DFT results

Crystal & Case & Method & Bond length F-Ga (the shortest at the defect, 72-site cell, one k-point) [Å] & Bond length F-Ga (the 2nd shortest at the defect, 72-site cell, one k-point) [Å] \\
\hline
GaN & F–F complex ($\mathrm{F_{i}}$–$\mathrm{F_{i}}$), charge state -2, Cs symmetry & HSE06 at r2SCAN's lattice & 1.916 & 1.923 \\